Calculated properties

RPBE gives In substituting for Pb in PbSi2N4 [I-42d] (1 in 4) a M_tot per cell of 1 Bohr magnetons and a maximum atom-resolved spin moment of 0.032 Bohr magnetons. LDA gives a (100)-oriented film of Ag3 Mg1 (about 8 Å thick) (remark: doubtful) an average DOS within approximately ±0.2 eV of the Fermi level of 0.316 states/eV per atom. PBE predicts that Ga incorporated on the Zn sublattice (Ga_Zn) in ordered Cd0.75Zn0.25S [P3m1, #156] (under -2.4% of biaxial strain in the (0001) plane (on the ordered crystal's own axes), 1 in 4) (remark: doubtful: it includes the strain energy of another functional's geometry) has a substitution energy E_sub of 1.19 eV. vdW-DF-C09 predicts that the (110) surface of zinc-blende BP [F-43m] (6.4 Å film) has an ionisation energy of 5.71 eV. LDA predicts that a two-dimensional crystal of α-GeS (4 layers) (remark: doubtful) has an energy of cleavage of 0.52 J m-2. revPBE+D3 predicts that a sheet of InAlS3 [Cm] (3 layers) (remark: doubtful) has an ionisation energy of 6.52 eV. optB88-vdW gives ordered Cd0.5Zn0.5Se0.5Te0.5 [R3m, #160] a cell volume per atom of 30.0 Å³/atom. r²SCAN+rVV10 predicts that Te substituting for I in InVP2I2 [P-6m2] (1 in 8) has an average DOS within approximately ±0.4 eV of the Fermi level of 0.499 states/eV per atom. r2SCAN gives Al6PN2As3 [P31m] a cell volume per atom of 17.5 Å³/atom. PBE predicts that Ag3 Ge1 (11-20) [P-6m2, #187] (7.2 Å film) (remark: doubtful: it includes the strain energy of another functional's geometry) has a surface formation energy of 0.86 J m-2. LDA predicts that Cl incorporated on the S sublattice (Cl_S) in S1 Se3 Ta1 W1 [P3m1, #156] (1 in 4) (remark: doubtful: it includes the strain energy of another functional's geometry) has a substitution energy E_sub of -0.65 eV. HSEsol gives Cd3 Mg1 O6 Zn2 [P3m1, #156] a calculated max. energy gap near E_F of 1.334 eV and a calculated HOMO-LUMO gap of 1.334 eV. HSE06@PBE gives rutile-type SiO2 (001) (6.7 Å film) an ionisation energy of 8.26 eV. In experiments on SiO2 (amorphous), the ionisation energy is 9.4 eV. WC predicts that HfZrCu2Si4 [P4mm] has an average DOS within approximately ±0.4 eV of the Fermi level of 0.339 states/eV per atom. LDA predicts that C2 Ta1 Ti1 (10-10) [R-3m, #166] (5.4 Å film) has an average DOS within approximately ±0.2 eV of the Fermi level of 0.631 states/eV per atom. SevenNet-l3i5 (machine-learned potential) gives ordered Na2Mg0.5Cd0.5Cl4 [P2/m, #10] a cell volume per atom of 23.8 Å³/atom.